First-principles data

formula; space group; functional; average volume per atom [A^3/atom]
orthorhombic Ti5In2Bi; Fmmm; DFT-r2SCAN; 18.8